Calculated properties

PBEsol run on bixbyite In2O3 (Ia-3), Li on In's site, C2-symmetric In site, charge +1, 1 unpaired electron finished: lithium–oxygen distance for the 2 closest oxygen neighbors = 2.00 angstrom, radial force constant kr between Li and each of its 2 nearest O neighbours = 1.2 eV/Å², Li–O distance (3rd to 4th nearest O atoms) = 2.16 angstrom, Li–O bond-stretching force constant k (3rd–4th closest O atoms) = -0.3 eV/Å², 5th to 6th shortest Li–O interatomic distance = 2.26 angstrom, bond-stretching force constant k between Li and its 5th through 6th closest O atoms = 0.5 eV/Å²